First-principles data

r2SCAN+rVV10 gives one NH3 molecule in bond-switch-generated a-SiO2 of normal density (at one cell's lowest site, centred 2.11 Å from the nearest atom of the undisturbed glass, closest contact N to Si 1.90 Å, at rest) (remark: the glass is a bond-switching model) a 7th highest harmonic frequency of the guest (host atoms fixed) of 880 cm-1, a 8th highest harmonic frequency of the guest (host atoms fixed) of 780 cm-1, a 9th highest harmonic frequency of the guest (host atoms fixed) of 480 cm-1, a 10th highest harmonic frequency of the guest (host atoms fixed) of 350 cm-1 and a 11th highest harmonic frequency of the guest (host atoms fixed) of 250 cm-1.

r2SCAN+rVV10 predicts that one HCl molecule in methylated silica glass (SiCOH) with three Si atoms for every two methyl groups (simulation cell Si27C18O45H54) (at one cell's lowest site, centred 2.73 Å from the nearest atom of the undisturbed glass, closest contact H to O 1.92 Å, at rest) (remark: the glass is a bond-switching model) has a highest harmonic frequency of the guest (host atoms fixed) of 2670 cm-1, a 2nd highest harmonic vibrational wavenumber of the guest in the rigid glass of 460 cm-1, a harmonic vibrational frequency of the guest's 3rd highest mode with the glass atoms frozen of 420 cm-1, a 4th highest harmonic frequency of the guest (host atoms fixed) of 100 cm-1, a 5th highest harmonic frequency of the guest (host atoms fixed) of 90 cm-1 and a 6th highest harmonic frequency of the guest (host atoms fixed) of 70 cm-1.